Compound	Space group	Case	Method	Remark	V/N [A^3/atom]
Mo8W2Nb	C2/m, no. 12	-2.4% (010) biaxial strain	SevenNet-0 (machine-learned potential)	-	16
Hg2Cd2SSe2Te	Amm2, no. 38	-	DFT-PBEsol	-	29
NbTi3C2N2	R-3m, no. 166	-	PET-MAD-S 1.6 (machine-learned potential)	-	10
scandium orthoniobate	I41/a, no. 88	-	DFT-HSE06	-	11
In3AsSb2	Cm, no. 8	-	DFT-PBEsol	-	25
ZrSe2O6	P-3m1, no. 164	-1.5% (0001) biaxial strain	r2SCAN+D3(BJ)	-	16
MnZnSi	P4/nmm, no. 129	-	DFT-PBEsol	not the ground state	13
AlCu8	I4/mmm, no. 139	-	DFT-PBEsol	-	12
ReCr8	I4/mmm	-	DFT-PBEsol	-	12
ordered Rb0.4Na0.6Br	C2/m, no. 12	under uniaxial strain of -1% in the [001] direction	DFT-PBEsol	-	32
CuSc2Hf	P4/mmm, no. 123	-	PET-OMat-S (machine-learned potential)	-	20
Cs2CuAuC4	P4/mmm	-	PET-MAD-S 1.6+D3(BJ) (machine-learned potential)	-	29